DFT-r2SCAN gives Nb3Mo2Ru in P4/mmm, #123 a cell volume per atom of 16.4 Å3/atom.
DFT-PBEsol predicts that Sc5Hf3N8 in R-3m, #166 has a cell volume per atom of 11.2 Å3/atom.
r²SCAN+rVV10 gives Mg4Pt2GaSi in P-6m2, #187 a cell volume per atom of 17.1 Å3/atom.
r²SCANh gives BaFeTeO6 in C2, #5 a cell volume per atom of 14.7 Å3/atom.
DFT-r2SCAN gives D023 Pd3In a cell volume per atom of 16.0 Å3/atom.
DFT-r2SCAN predicts that BaRh2P2 in I4/mmm, #139 has a cell volume per atom of 19.8 Å3/atom.
DFT-r2SCAN gives Hf2Nb2C3 in R-3m, #166 a cell volume per atom of 13.2 Å3/atom.
DFT-r2SCAN predicts that IrCu2 in P-3m1, #164 has a cell volume per atom of 12.6 Å3/atom.